With hybrid DFT (HSE06), we obtain for the (101) surface of CuMgZnF6 (space group P42nm) (ending in F over Cu, F and F, from the bulk band edges) a conduction band minimum below the vacuum level of 3.94 eV.
Calculations on a vacant oxygen site in alpha-vanadium(V) oxide (space group Pmmn, no. 59) (crystallographic site 4e, x/a = 0.25, y/b = 0.1, z/c = 0.49) with r2SCAN+rVV10 with HSE06 band edges (remark: further charges may be stable) yield a 0–0 transition energy for hole capture starting from charge state +1 of 2.47 eV, a relaxation energy for hole capture in charge state +1 of 0.63 eV, an avg. phonon energy (h⁺ capture at q = +1) of 94 meV, a Huang–Rhys factor (lower bound) for hole capture in the +1 charge state of 6.7, a classical energy barrier for hole capture by multiphonon emission at charge +1 of 1.34 eV and a luminescence band maximum for radiative capture of a hole by the defect with charge +1 of 1.84 eV.
With r2SCAN with HSE06 band edges, we obtain for a selenium-on-gallium antisite defect in defect chalcopyrite zinc gallium selenide (crystallographic site 2b, atomic coordinates (0, 0, 0.5)) (remark: further charges may be stable) a trap level E_t − E_v (1+/0) of 0.89 eV, a trap depth E_c − E_t (1+/0) of 1.62 eV, a trap level E_t − E_v (0/1-) of 1.39 eV, a trap depth E_c − E_t (0/1-) of 1.13 eV, a trap level E_t − E_v (1-/3-) of 2.44 eV and a trap depth E_c − E_t (1-/3-) of 0.08 eV.
Calculations on carbon on the nitrogen site in monoclinic Ba₃NF₃ (space group P2₁/m, no. 11) with r2SCAN with HSE06 band edges yield a trap level E_t − E_v (1+/0) of 0.96 eV, a trap depth E_c − E_t (1+/0) of 1.32 eV, a trap level E_t − E_v (0/1-) of 1.68 eV and a trap depth E_c − E_t (0/1-) of 0.59 eV.
Calculations on a vacant yttrium site in triclinic Hf₃Y₄O₁₂ (space group P1̄, no. 2) (Wyck. 2i, x/a = 0.11, y/b = 0.13, z/c = 0.4) with r2SCAN with HSE06 band edges yield an unpaired electron number in the q = +1 state of 2, an unpaired electron number in the q = 0 state of 1, an unpaired electron number in the q = -1 state of 0.00, an unpaired electron number in the q = -2 state of 1 and an unpaired electron number in the q = -3 state of 0.00.
With DFT (r2SCAN), we obtain for a (0001)-oriented hexagonal Mn₆ZrGe₆ surface (space group P6/mmm, no. 191) (terminated by 2 Ge over Ge) a workfunction of 5.07 eV.
With r2SCAN with HSE06 band edges, we obtain for interstitial H in ScF3 (space group Pm-3m) (in the growth that favours it most) a ΔH_f (E_F = E_VBM + E_g/2) of 1.15 eV.
With r2SCAN+rVV10, we obtain for rhombohedral ThH₂I₂ (space group R3̄m, no. 166) a volume per atom of 24.1 Å³/atom.